Calculated properties

| crystal | theory | remark | 0 K thermochemical limit for the reaction [eV] |
|---|---|---|---|
| gas-phase dissociative ionization e⁻ + SH(NMe2) → S(NMe2)⁺ + H + 2 e⁻ | PBE0-D3(BJ)//ωB97X-D3(BJ) | not checked against measurements | 10.62 |
| the gas-phase dissociative electron attachment e⁻ + Sn(NH2)3 → Sn(NH2)2⁻ + NH2 | r2SCAN-D4//ωB97X-D3(BJ) | not checked against measurements | 1.09 |